{"compound": "tetragonal CsO2", "method": "BLYP", "spin moment of O [μB]": 0.32}
{"compound": "tetragonal KO2", "space_group": "I4/mmm", "method": "HSEsol", "spin moment of O [μB]": 0.30}